Simulation summary

crystal; space group; system; theory; H adsorption energy at an anion site [eV]
MnSb2O6; P-31m; (0001) surface; r²SCAN; 0.60
BiCoO₃(100) slab; Pnma; -; r²SCAN+U; -1.94
O'3-NaNiO₂(001) slab; -; on: anion; r²SCAN+U; -1.27
Ca₂VO₃(131) slab; C2/m; on: anion; r²SCAN+U; 1.13
double perovskite Ba₂MnMoO₆(110) slab; Fm3̄m; -; r²SCAN+U; -0.94
hexagonal GdInO₃(112̄0) slab; -; -; r²SCAN; -0.31
BiCrO3; Pnma; (100) surface, on: anion; r²SCAN; -0.29
Ba₂WO₅(001) slab; Pnma; -; r²SCAN; 0.68